[DFT (PBEsol)] defect stannite zinc thiogallate (101), 13.9 Å slab: electron affinity = 4.34 eV
[GLLB-SC] trigonal SnSSe in P3m1, sheet, 2-layer-thick film: calculated minimum direct band gap = 1.919 eV
[HSE06 hybrid DFT] monoclinic MgScGaSnN4 in Pm, C substitutional on N (C_{N}) (next to 1 Ga, 2 Mg and 1 Sn), +3.6% biaxial strain in the (100) plane (indexed on the ordered cell), 1 in 16: calculated largest energy gap near the Fermi level = 1.659 eV, calculated HOMO-LUMO energy gap ΔE_HL = 1.659 eV, net spin magnetic moment per cell = 1 μ_B, maximum spin magnetic moment on a single atom = 0.444 μ_B
[DFT (PBEsol)] triclinic Zr2Ta5C7 in P-1, W substitutional on Ta (W_{Ta}) (site 1 of 3), on 1 of 10 sublattice sites: a = 3.172 Å, b = 5.500 Å, cell length c = 9.526 Å, average bond length at the dopant site (6 nearest neighbors) = 2.233 Å, relative change in volume per atom = -0.537 %
[DFT-LDA] NiCu, (101) film, t_film ≈ 8 Å, surface ∥ parent {111}_cubic, outermost Cu → Al: density of states within about 0.2 eV of the Fermi energy = 0.637 states/eV per atom
[r2SCAN meta-GGA] hexagonal ordered Hf0.25Zr0.75N in P-6m2, C substitutional on N (C_{N}) (next to 3 Hf and 3 Zr), on 1 of 16 sublattice sites (remark: doubtful): substitutional energy = 1.98 eV
[SevenNet-l3i5 (machine-learned potential)] CoAgAs2 in P-3m1: cell volume per atom = 17.3 Å3/atom
[DFT (PBE)] rhombohedral CdMnS2 (11-20) in R3m, 6.1 Å slab (remark: not the ground state): electron affinity = 4.40 eV
[HSE06@PBE] AlBN2 in Cm, (010) surface, 4.0 Å film: calculated energy band gap = 2.53 eV
[r2SCAN+rVV10] cubic palladium diselenide in Pa-3, As substitutional on Se (As_{Se}), on 1 of 16 sublattice sites: density of states within about 0.4 eV of the Fermi energy = 0.530 states/eV per atom
[DFT-LDA] Si4CGe3 in Amm2: density of states within about 0.4 eV of the Fermi energy = 0.145 states/eV per atom
[DFT (PBEsol)] rutile VO2 in P42/mnm, (100) surface, 13.7 Å film: workfunction = 5.83 eV [experiment: VO2 (P21/c): work function 4.81 eV]